Computed values

Calculations on NiPd₃S₄ [P4₂/m, No. 84] with r2SCAN (remark: +0.20 eV on another face) yield an adsorption energy of CH3 by r2SCAN of 0.46 eV.